First-principles data

PBEsol predicts that an SnS-type monolayer of GeS (at +1% biaxial strain, in a form with the polar displacement turned along the zigzag axis, on the polar form's lattice) (remark: not checked against measurements) has an E − E_polar of 108.60 meV per 4-atom cell. LDA predicts that the SnS-type GeSe monolayer (nonpolar phase at the polar phase's lattice constants, under +4% biaxial strain) (remark: not checked against measurements) has an E − E_polar of 97.10 meV per 4-atom cell. PBEsol gives an SnS-type monolayer of SnS (at -4% biaxial strain, in a form with no polar shift, on the polar form's lattice) (remark: not checked against measurements; it has no polar well) an E − E_polar of 0.00 meV per 4-atom cell.